Crystal	Symmetry	Case	Theory	Remark	Result
amorphous SiO2 surface carrying 4.1 × 10¹⁴ OH/cm²	-	gain peak (mostly the O-C stretch of CH3 bonded to O; the lower in wavenumber of 2 such) in the infrared difference spectrum (after less before, reacting groups only, field normal to the surface, 20 cm-1 line width) of the step O-H* + O-Hf(OMe)3* → (O)2Hf(OMe)2* + MeOH (earlier: Hf(OMe)4 monomer binds at O-H and loses OMe as MeOH), supercell cross-section 1.5 nm²	r2SCAN+rVV10	such values missed their lab check in r2SCAN+rVV10; one small patch, and a learned potential made the glass; the product may have lower forms	harmonic wavenumber 1095 cm^-1
orthorhombic hafnium dioxide (HfO2)	No. 29	Si_Hf–Mg_Hf, charge -2, C1 symmetry, local vibrational mode: the 2nd highest of 2, mainly a stretch of O-Si	DFT-r2SCAN	its lab check passed, but had no case like this; the structure may be metastable in r2SCAN; may lie within the host's longitudinal optical band	harmonic wavenumber 804 cm^-1; harmonic vibrational frequency with silicon-30 substituted for the defect's silicon-28 atom 799 cm^-1
bare (0001)-oriented Ru	-	band of the antisymmetric W-F stretch of F bonded to Ru and W (the higher in wavenumber of 2 such; one mode per cell) at the reacting site before the step WF5* → WF4* + F* (earlier: WF6 dissociates at its bond to F), supercell cross-section 1.0 nm²	r2SCAN+rVV10	such values missed their lab check in r2SCAN+rVV10	harmonic wavenumber 483 cm^-1
amorphous InGaZnO4 with 6.9 OH per nm²	-	band of the Ga-O stretch of OH bonded to Ga (the higher in wavenumber of 2 such; one mode per cell) at the reacting site before the step O-H* + HfCl4 → O-HfCl3* + HCl, 1.2 nm² cell	rev-vdW-DF2	such values missed their lab check in r2SCAN+rVV10; one small patch, and a learned potential made the glass	harmonic wavenumber 641 cm^-1
H/Si(001)-(2×1) (fully covered apart from the reacting sites)	-	band of the rock of SiH3 bonded to Si (2 modes per cell) at the reacting site after the step SiH3CH3(g) → SiH3* + CH3* (at the two atoms of one dimer (bare Si and bare Si)), supercell cross-section 2.4 nm²	r2SCAN+rVV10	the product may have lower forms	harmonic band position averaged over modes with intensities as weights 517 cm^-1; harmonic wavenumber with deuterium substituted for hydrogen 417 cm^-1
Mo(110)-(2×1)-O with O in threefold hollows at half-monolayer coverage	-	band of the symmetric Mo-N stretch of N bonded to two C and two Mo (mixed with the torsion of CH3 bonded to N; motion of the slab's own bonds; one mode per cell) at the reacting site after the step SiMe3(NMe2) → SiMe3* + NMe2*, supercell cross-section 1.1 nm²	rev-vdW-DF2	such values missed their lab check in r2SCAN+rVV10; the product may have lower forms; less sure, as it couples to atoms that were held	harmonic wavenumber 337 cm^-1
β-Si3N4(0001) (NH2: 6.0 nm⁻², NH: 6.0 nm⁻²)	-	gain peak (mostly the N-H stretch of hydrogen-bonded NH bonded to two B and Si) in the infrared difference spectrum (after less before, reacting groups only, field normal to the surface, 20 cm-1 line width) of the step N-H* + B2H6 → N-B2H5* + H2, supercell cross-section 1.5 nm²	r2SCAN+rVV10	such values missed their lab check in r2SCAN+rVV10; the product may have lower forms	harmonic wavenumber 3143 cm^-1
germanium (Ge)	-	F_i–C_Ge, at the measured lattice, charge +1, Cs symmetry, local vibrational mode: the 2nd highest of 4	DFT-r2SCAN	-	harmonic wavenumber 544 cm^-1; ω_harm (64-site cell, 1 k-point) 544 cm^-1; harmonic wavenumber ν̃ with the defect's carbon-12 atom replaced by carbon-13 527 cm^-1